DFT results

Task: estimate the PBEsol result for a neutral Ge-on-Si antisite (site 4 of 7) in GeSi<sub>13</sub> (P1, #1) (42-atom supercell, Ge-rich conditions).
Answer: formation energy 0.04 eV

Task: estimate the vdW-DF-C09 result for a neutral In-site vacancy in Au<sub>3</sub>In<sub>4</sub> (I-43d, #220) (28-atom supercell, Au-rich conditions) (remark: doubtful: it includes the strain energy of another functional's geometry).
Answer: formation energy 1.00 eV

Task: estimate the PBEsol result for a neutral C-site vacancy (next to 6 Nb) in TaNb<sub>3</sub>C<sub>4</sub> (Pm-3m, #221) (32-site supercell, all Δμ = 0 relative to the elemental phases) (remark: doubtful).
Answer: formation energy 0.18 eV

Task: estimate the PET-MAD-S 1.6 (machine-learned potential) result for a neutral Al-on-Ag antisite (5-fold site) in Ca<sub>2</sub>MgAg<sub>3</sub>Al<sub>4</sub> (P-4m2, #115) (30-site supercell, all Δμ = 0 relative to the elemental phases).
Answer: formation energy -0.02 eV

Task: estimate the HSE06 result for a neutral In-site vacancy (site 3 of 4) in In<sub>4</sub>GaAl<sub>3</sub>N<sub>8</sub> (Pm, #6) (32-site supercell, all Δμ = 0 relative to the elemental phases) (remark: doubtful: it includes the strain energy of another functional's geometry).
Answer: formation energy 6.29 eV

Q: What does HSE06 give for a neutral P-on-As antisite in In<sub>4</sub>NPAs<sub>2</sub> (Pmm2, #25) (32-site supercell, all Δμ = 0 relative to the elemental phases) (remark: doubtful: it includes the strain energy of another functional's geometry)?
A: The formation energy is 0.01 eV.

Task: estimate the r²SCAN result for a neutral Rh-site vacancy (14-fold site) in Ti<sub>3</sub>Rh<sub>4</sub>Au (R-3m, #166) (32-site supercell, all Δμ = 0 relative to the elemental phases).
Answer: formation energy 2.05 eV

Q: What does HSE06 give for a neutral Ta vacancy in Ta2NbMoSe8 (Imm2) (24-atom cell, from the pure elements) (remark: doubtful: it includes the strain energy of another functional's geometry)?
A: The formation energy is 4.49 eV.

Q: What does PBEsol give for a neutral Cu interstitial defect in La<sub>3</sub>MoO<sub>6</sub> (R-3, #148) (40-site supercell, all Δμ = 0 relative to the elemental phases) (remark: not the ground state; doubtful: two programs disagree under PBEsol)?
A: The formation energy is 2.37 eV.

Task: estimate the optB88-vdW result for a neutral Li-site vacancy (site 3 of 3) in Li<sub>3</sub>LuBr<sub>6</sub> (C2, #5) (30-site supercell, all Δμ = 0 relative to the elemental phases) (remark: doubtful: it includes the strain energy of another functional's geometry).
Answer: formation energy 4.15 eV

Task: estimate the SevenNet-0 (machine-learned potential) result for a neutral La-site vacancy in MgLaPtGe<sub>2</sub> (I-4m2, #119) (25-site supercell, all Δμ = 0 relative to the elemental phases).
Answer: formation energy 3.42 eV

Task: estimate the PBEsol result for a neutral Se vacancy (site 2 of 2) in Cd2SSe (Pmm2) (24-atom cell, from the pure elements).
Answer: formation energy 2.76 eV

Task: estimate the SevenNet-l3i5 (machine-learned potential) result for a neutral Co-on-Cr antisite in CrCo<sub>2</sub>Zn<sub>2</sub> (I4/mmm, #139) (25-site supercell, all Δμ = 0 relative to the elemental phases).
Answer: formation energy 0.26 eV

Q: What does r²SCAN give for a neutral As vacancy (site 1 of 5) in GaAl6P2As5 (R3m) (42-atom cell, from the pure elements)?
A: The formation energy is 3.91 eV.

Q: What does N12 give for a neutral O interstitial in CaMnRhP2 (I-4m2) (25-atom cell, from the pure elements) (remark: doubtful: it includes the strain energy of another functional's geometry)?
A: The formation energy is -1.57 eV.

Task: estimate the r²SCAN result for neutral interstitial Al in CaCuAl (I4/mmm, #139) (30-site supercell, all Δμ = 0 relative to the elemental phases).
Answer: formation energy 0.94 eV